DFT results

## sphalerite (zinc sulfide), zinc-site iridium
r2SCAN meta-GGA results
remark: this charge state isn't settled
nearest-neighbor Ir-S distance (charge state +1): 2.30 Å
magnitude of the Ir displacement from its lattice site for defect charge +1: 0.03 Å